Computed values

crystal & symmetry & system & theory & magnetic moment [μB per atom] \\
\hline
FeAl3Co4 & P4/mmm & +1% equibiaxial strain in (100) & DFT-LDA & 0.66 \\
Mn2V2O3F9 & P1 & - & PBE+U & 0.56 \\